crystal	space group	theory	N(E) within ~0.2 eV of E_F [states/eV per atom]	spin polarization P close to the Fermi level [%]	maximum spin magnetic moment on a single atom [Bohr magnetons]
FePt6Cu	P4/mmm	DFT-HSE06	0.504	4.70	3.794